We ran r2SCAN molecular dynamics on the recoil ejection of CuF from the surface of clean Cu(111) surface after addition of 1.5 F/nm² (kick along the outward normal to the group CuF as a whole with ligands that it shared with its neighbours, which has 9 Cu-Cu and 2 F-Cu bonds to the surface and whose Cu lies 1.40 Å below the highest atom, 0.66 nm² cell at 0 K) (remark: not checked against measurements) and found that its outward kinetic energy left to the CuF once it has escaped (estimated after a recoil of 7.609 eV) is 2.60 eV.